CH$_2$NC(CH$_3$)NC(ads) → CH$_3$CNCH$_2$(ads) + CN(ads) on δ-Ni$_2$Si(100) with Ni termination, axes b < a < c by RPBE//rev-vdW-DF2 => forward activation barrier from the adsorbed reactant 0.72 eV
breakdown of CH$_3$CH already adsorbed on iridium (111) into CH$_3$* and CH* by optB88-vdW//rev-vdW-DF2 (remark: the same calculation in rev-vdW-DF2 missed its lab check) => forward activation barrier from the adsorbed reactant 0.97 eV
reaction cyclo[CH(SiH)CHCHCHCH]* → (Cp)* + SiH* on Ni/Si-terminated NiSi(010) (axes b < a < c) by r2SCAN+rVV10//rev-vdW-DF2 (remark: the same calculation in rev-vdW-DF2 missed its lab check) => forward activation barrier from the adsorbed reactant 0.80 eV
surface reaction Mo(CH$_3$C(O)CC(CH$_3$)O)_ads → Mo_ads + CH$_3$C(O)CC(CH$_3$)O_ads on Mo(110) by r2SCAN+rVV10//rev-vdW-DF2 (remark: the same calculation in rev-vdW-DF2 missed its lab check) => forward activation barrier from the adsorbed reactant 0.54 eV
the reaction Ti(N(CH3)2)3(Cp)* → Ti(N(CH3)2)2(Cp)* + N(CH3)2* on Al-terminated Al3Ti(110) by rev-vdW-DF2 (remark: this method missed its lab check) => forward activation barrier from the adsorbed reactant 0.58 eV, apparent activation barrier, referenced to the gas-phase reactant -0.53 eV
reaction Rh(acac)* → Rh(CH3C(O)CC(CH3)O)* + H* on Al/Rh-terminated RhAl(110), acac: acetylacetonate by optB88-vdW//rev-vdW-DF2 (remark: the same calculation in rev-vdW-DF2 missed its lab check) => forward activation barrier from the adsorbed reactant 0.80 eV
the reaction Al(CH3)2(Cp)* → Al(CH3)(Cp)* + CH3* on Al-terminated θ-CuAl2(001) by optB88-vdW//rev-vdW-DF2 (remark: the same calculation in rev-vdW-DF2 missed its lab check) => forward activation barrier from the adsorbed reactant 0.07 eV, apparent activation barrier, referenced to the gas-phase reactant -0.94 eV
Al(CH$_3$)Cl(a) → Al(CH$_3$)(a) + Cl(a) on IrAl(110)-Al/Ir by optB88-vdW//rev-vdW-DF2 (remark: the same calculation in rev-vdW-DF2 missed its lab check) => forward activation barrier from the adsorbed reactant 0.23 eV
dissociation of adsorbed SiF$_3$ into SiF$_2$* and F* on Si-terminated Mo$_5$Si$_3$(110) by optB88-vdW//rev-vdW-DF2 (remark: the same calculation in rev-vdW-DF2 missed its lab check) => forward activation barrier from the adsorbed reactant 0.62 eV
the reaction CNH2* → NH2* + C* on Co(0001) by rev-vdW-DF2 (remark: this method missed its lab check) => forward activation barrier from the adsorbed reactant 1.62 eV
CH$_3$NCH(a) → CH$_2$NCH(a) + H(a) on HfN(100)-Hf/N by optB88-vdW//rev-vdW-DF2 (remark: the same calculation in rev-vdW-DF2 missed its lab check; the program warned about an electronic state) => forward activation barrier from the adsorbed reactant 1.17 eV
dissociation of adsorbed CHOH into HCO* and H* on Si-terminated NiSi$_2$(111) by rev-vdW-DF2 (remark: this method missed its lab check) => forward activation barrier from the adsorbed reactant 0.43 eV
SiH$_2$F* dissociation to SiH$_2$* + F* at the (110) surface of tungsten by rev-vdW-DF2 (remark: this method missed its lab check) => forward activation barrier from the adsorbed reactant 0.71 eV
SiCl$_3$OC(CH$_3$)(CHC(CH$_3$)(O))* → SiCl$_2$OC(CH$_3$)(CHC(CH$_3$)(O))* + Cl* on Si-terminated CoSi$_2$(111) by r2SCAN+rVV10//rev-vdW-DF2 (remark: the same calculation in rev-vdW-DF2 missed its lab check; a lower, chelated state may have been missed) => forward activation barrier from the adsorbed reactant 1.18 eV
the reaction CCH2OH* → CCHOH* + H* on Ru(0001) by r2SCAN+rVV10//rev-vdW-DF2 (remark: the same calculation in rev-vdW-DF2 missed its lab check) => forward activation barrier from the adsorbed reactant 0.13 eV
Mo(NH$_3$)Br$_4$(ad) → Mo(NH$_3$)Br$_3$(ad) + Br(ad) on β-Mo$_2$N(001) (Mo/N-terminated) by optB88-vdW//rev-vdW-DF2 (remark: the same calculation in rev-vdW-DF2 missed its lab check; further bonds break past the saddle) => forward activation barrier from the adsorbed reactant 0.13 eV